Computed values

r²SCAN+D3(BJ) run on Sc4C3N (#221) finished: formation energy = -0.80 eV per atom